TaV$_3$Co$_2$ (Fmm2)
functional: r2SCAN meta-GGA
mean V–neighbor distance (15 nearest neighbors): 2.823 Å